DFT results

Ti2Ga in P63/mmc (at 2.5 GPa) was studied in LDA, where its dilatation ΔV/V equals -1.687 %.

Within rev-vdW-DF2, PbGe2C in P3m1 (at 2 GPa) is found to have a dilatation ΔV/V of -2.764 %.

Cs2AuBiBr6 in P4/mmm (at 1 GPa) was studied in GGA-PBEsol, where its dilatation ΔV/V equals -3.565 %.

ilmenite-type LiNbO3 in R-3 (at 4 GPa) was studied in GGA-PBEsol, where its dilatation ΔV/V equals -4.317 %.

Within PBE+D3(BJ), CdSnMgO3 in P4mm (at 6 GPa) is found to have a dilatation ΔV/V of -7.844 %.

Within GGA-PBEsol, rhombohedral Fe6CuSn4 in R-3m (at a pressure of 5 GPa) is found to have a dilatation ΔV/V of -3.504 %.

Within GGA-PBEsol, rhombohedral CaMgOS in R3m (at a pressure of 7.5 GPa) is found to have a dilatation ΔV/V of -7.115 %.

Pd2Si in P63/mmc (at 3 GPa) was studied in r²SCAN, where its dilatation ΔV/V equals -1.623 %.

Within GGA-PBEsol, A7 Sb (at a pressure of 1 GPa) is found to have a dilatation ΔV/V of -2.065 %.

Within GGA-PBEsol, tetragonal Mn3CoCu2Al6 in P4/mmm (at a pressure of 5 GPa) is found to have a dilatation ΔV/V of -3.329 %.

Within GGA-PBE, trigonal Ti2V3MoN6 in P3m1 (at a pressure of 15 GPa) is found to have a dilatation ΔV/V of -4.383 %.

Within GGA-PBE, TiSiO4 in I41md (at 3 GPa) is found to have a dilatation ΔV/V of -1.290 %.

hexagonal Ni4MgGe in P-6m2 (at a pressure of 15 GPa) was studied in GGA-PBEsol, where its dilatation ΔV/V equals -7.322 %.

MoSi2-type Au2Al in I4/mmm (at 8 GPa) was studied in GGA-PBEsol, where its dilatation ΔV/V equals -4.481 %.

Mg2CaHgO4 in R3m (at 10 GPa) was studied in PBE+D3(BJ), where its dilatation ΔV/V equals -6.307 %.

tetragonal HfZr2SiO8 in I-4 (at a pressure of 20 GPa) was studied in GGA-PBE, where its dilatation ΔV/V equals -7.699 %.

Within LDA, SrNbO2Se in P4/mmm (at 10 GPa) is found to have a dilatation ΔV/V of -6.487 %.

Within r²SCAN, Lu4Ti3O12 in R-3 (at 8 GPa) is found to have a dilatation ΔV/V of -4.393 %.

trigonal ZrWAg2S4 in P3m1 (at a pressure of 1 GPa) was studied in PBE+D3(BJ), where its dilatation ΔV/V equals -1.166 %.

trigonal HfTe2 in P-3m1 (at a pressure of 6 GPa) was studied in PBE+D3(BJ), where its dilatation ΔV/V equals -11.44 %.

Within PBE+D3(BJ), rhombohedral LuAgPF in R3m (at a pressure of 4 GPa) is found to have a dilatation ΔV/V of -3.834 %.

rhombohedral AgCu2Al in R3m (at a pressure of 4.5 GPa) was studied in r²SCAN, where its dilatation ΔV/V equals -3.059 %.

rhombohedral Ag3AsSe3 in R3c (at a pressure of 1.5 GPa) was studied in r²SCAN, where its dilatation ΔV/V equals -4.631 %.

Within GGA-PBEsol, tetragonal SiO2 in I4/mmm (at a pressure of 3 GPa) is found to have a dilatation ΔV/V of -2.196 %.

Within r²SCAN, rhombohedral ordered Si0.5Ge0.4Sn0.1 in R3m (at a pressure of 4 GPa) is found to have a dilatation ΔV/V of -4.493 %.

Within GGA-PBE, tetragonal ordered W0.5Mo0.5O3 in P4mm (at a pressure of 3 GPa) is found to have a dilatation ΔV/V of -2.536 %.

CaCdHg6S8 in P-42m (at 4 GPa) was studied in GGA-PBE, where its dilatation ΔV/V equals -6.700 %.

trigonal Ta3Re7 in P3m1 (at a pressure of 4 GPa) was studied in GGA-PBEsol, where its dilatation ΔV/V equals -1.234 %.

Within GGA-PBEsol, rhombohedral Zr5CN4 in R-3m (at a pressure of 2 GPa) is found to have a dilatation ΔV/V of -0.751 %.

hexagonal MoReSe4 in P-6m2 (at a pressure of 4.5 GPa) was studied in r2SCAN+D3(BJ), where its dilatation ΔV/V equals -8.085 %.

tetragonal Ba2CdTeS6 in I4/m (at a pressure of 4.5 GPa) was studied in GGA-PBEsol, where its dilatation ΔV/V equals -7.420 %.

Within GGA-PBEsol, trigonal MnHgSSe in P3m1 (at a pressure of 2 GPa) is found to have a dilatation ΔV/V of -3.197 %.